Compound & Space group & System & Theory & Remark & Result & expt. \\
\hline
beta-LiAl & Fd-3m & at 2.5 GPa & rSCAN & - & computed band gap 0.00 eV & LiAl (NaTl type, Fd-3m) at ambient pressure: band gap = 0 eV (metallic, no gap) \\
C15 MgCu$_2$ & - & - & r²SCAN & - & wavenumber of the lowest-lying optical phonon at the Brillouin zone centre (negative if imaginary) 113.9 1/cm & - \\
rock-salt scandium nitride & - & - & TPSS & - & density of states within about 0.2 eV of the Fermi energy 0.019 states/eV per atom & - \\
TiS$_2$ (titanium disulfide) & - & ultrathin sheet & GGA-PBE & - & nearest-neighbor distance averaged over all atoms 2.429 Å; vertical height h between the lowest and highest atoms 2.845 Å; lattice constant a 3.410 Å; average Ti-site bond length (6 nearest neighbors) 2.429 Å & - \\
Ni2ZnO4 & I41/a & on the lattice of Cu2ZnO4 & GGA-PBEsol & - & density of states within about 0.4 eV of the Fermi energy 0.405 states/eV per atom; electron spin polarization in an energy window around E$_F$ 73.28 %; maximum site-projected spin moment 0.734 Bohr magnetons & - \\
tetragonal Mg$_2$Cu$_5$ & I4/mmm & ε$_{biax}$ = +3% in the (001) plane & GGA-PBE & - & mean atomic volume 14.3 Å^3/atom & - \\
monoclinic HfPtS$_4$ & P2/m & ε$_{biax}$ = +1% in the (100) plane & vdW-DF-C09 & - & wavenumber of the lowest-lying optical phonon at the Brillouin zone centre (negative if imaginary) -80.24 1/cm & - \\
monoclinic SbGaSe$_2$Te & Cm & +1.2% strain applied along the [001] axis & PBE+D3(BJ) & - & lattice constant a 18.65 Å; unit-cell edge length b 3.934 Å; c-axis lattice parameter 6.998 Å; density 6.217 g/cm3; nearest-neighbor distance averaged over all atoms 2.726 Å; shortest Ga–neighbor distance in the first coordination shell 2.614 Å & - \\
orthorhombic CsPbBr$_3$ (cesium lead bromide) & Amm2 & - & r²SCAN & - & computed lowest direct bandgap 2.127 eV & - \\
PbSi7C8 & P3m1 & - & r²SCAN & - & ΔE$_f$ -0.01 eV atom⁻¹ & - \\
monoclinic WNbAl$_6$ & C2/m & at a pressure of 8 GPa & r²SCAN & - & density of states within about 0.2 eV of the Fermi energy 0.365 states/eV per atom & - \\
tetragonal MgSb$_2$O$_6$ (magnesium antimonate) & P$\bar{4}$2$_1$m & - & MACE-MPA-0 (machine-learned potential) & without LO-TO splitting & highest phonon wavenumber at q = 0 (without LO–TO splitting) 765 1/cm & - \\